DFT results

As2Te2S (#166), scheme: MBD, parts: layers by HSE06+MBD (on r2SCAN+D4's structures) -> exfoliation energy from HSE06 with many-body dispersion 14.0 meV Å⁻²